Relaxed structures from a DFT study of the reaction RhF6* → RhF5* + F* on Rh(111) precovered with 6.0 CH3 per nm²

They can include metastable forms and reference structures, such as a clean host or a free molecule. Learned potentials proposed many of the starting structures, and made any amorphous part.

A slab (C6H18Rh64), relaxed in rev-vdW-DF2 with the first 32 atoms held:
88
Lattice="10.7803 0 0 -5.3901 9.336 0 0 0 25" pbc="T T F"
Rh 0 1.556 6
Rh 2.695 1.556 6
Rh 5.39 1.556 6
Rh 8.085 1.556 6
Rh -1.347 3.89 6
Rh 1.347 3.89 6
Rh 4.043 3.89 6
Rh 6.738 3.89 6
Rh -2.695 6.224 6
Rh 0 6.224 6
Rh 2.695 6.224 6
Rh 5.39 6.224 6
Rh -4.043 8.558 6
Rh -1.348 8.558 6
Rh 1.348 8.558 6
Rh 4.043 8.558 6
Rh 1.347 0.778 8.2
Rh 4.043 0.778 8.2
Rh 6.738 0.778 8.2
Rh 9.433 0.778 8.2
Rh 0 3.112 8.2
Rh 2.695 3.112 8.2
Rh 5.39 3.112 8.2
Rh 8.085 3.112 8.2
Rh -1.347 5.446 8.2
Rh 1.347 5.446 8.2
Rh 4.043 5.446 8.2
Rh 6.738 5.446 8.2
Rh -2.695 7.78 8.2
Rh 0 7.78 8.2
Rh 2.695 7.78 8.2
Rh 5.39 7.78 8.2
Rh 1.338 2.334 10.348
Rh 4.044 7.009 10.348
Rh 5.389 0.003 10.372
Rh 8.087 0.007 10.392
Rh 4.045 2.336 10.353
Rh 6.744 2.334 10.378
Rh 9.421 2.331 10.371
Rh -0.009 4.679 10.372
Rh 2.7 4.674 10.374
Rh 5.397 4.678 10.364
Rh 8.072 4.679 10.387
Rh -4.043 7.008 10.4
Rh -1.368 7.001 10.376
Rh 1.345 7.006 10.362
Rh -2.697 9.324 10.378
Rh 5.39 9.328 10.38
Rh -0.002 1.576 12.508
Rh 2.665 1.568 12.498
Rh -1.343 3.887 12.51
Rh 1.338 3.893 12.517
Rh 6.738 3.891 12.537
Rh 1.333 8.582 12.536
Rh 5.376 1.569 12.552
Rh 4.013 3.881 12.555
Rh -2.713 6.194 12.648
Rh 0.003 6.208 12.555
Rh 2.701 6.211 12.563
Rh 5.375 6.252 12.562
Rh -4.028 8.597 12.636
Rh -1.363 8.567 12.555
Rh 4.026 8.557 12.558
Rh 8.116 1.553 12.658
C 5.304 3.099 14.207
C 3.989 6.977 14.228
C 0.033 7.808 14.202
H 5.287 2.069 14.646
H 4.397 3.614 14.627
H 6.195 3.61 14.639
H 0.03 6.766 14.619
H -0.851 8.327 14.649
H 0.935 8.311 14.635
C 8.257 1.559 14.74
C -2.725 5.905 14.719
H 4.874 6.446 14.662
H 3.085 6.46 14.651
H 3.996 8.007 14.663
C -4.063 9.021 14.687
H 0.624 0.496 14.933
H -2.062 5.072 15.001
H -3.059 9.316 15.03
H 9.175 1.052 15.071
H 8.28 2.599 15.097
H 7.038 5.695 15.082
H 7.382 1.042 15.163
H -2.368 6.835 15.184
H -4.369 8.096 15.197
